DFT results

Compound	System	Functional	Remark	Result
P21/c Hf$_{0.5}$Zr$_{0.5}$O$_{2}$ with 6.25% of the cations replaced by Sc, charge-balanced by O vacancies at 1.56% site concentration	on a (001) polar-phase template at 0% epitaxial strain, in its own energetically favored orientation, one Hf$_{15}$Zr$_{15}$Sc$_{2}$O$_{63}$ quasirandom configuration	DFT (PBEsol)	not checked against measurements	calculated band gap E$_{g}$ (counting any defect levels) 3.56 eV
non-polar orthorhombic (Pbcn) HfO2 with Sc on 6.25% of the cation sites and Nb on 6.25% of the cation sites	stress-free, one quasi-random Hf28Sc2Nb2O64 cell	HSE06 on r²SCAN+rVV10 geometries	not checked against measurements	calculated band gap E$_{g}$ (counting any defect levels) 5.18 eV
P21/c ZrO$_{2}$ with 6.25% of the cations replaced by Y, charge-balanced by O vacancies at 1.56% site concentration	on a (001) polar-phase template at -2% epitaxial strain, in its own energetically favored orientation, one Zr$_{30}$Y$_{2}$O$_{63}$ quasirandom configuration	HSE06 on r²SCAN+rVV10 geometries	not checked against measurements	calculated band gap E$_{g}$ (counting any defect levels) 5.18 eV
wurtzite GaN co-doped with Mg (16.7% of cation sites) and Si (16.7% of cation sites)	zero external stress, single Ga$_{32}$Mg$_{8}$Si$_{8}$N$_{48}$ SQS cell, lowest-lying free (unconstrained) switching path found, 48-f.u. cell	HSE06 on r²SCAN+rVV10 geometries	-	calculated band gap E$_{g}$ (at the transition state) 3.04 eV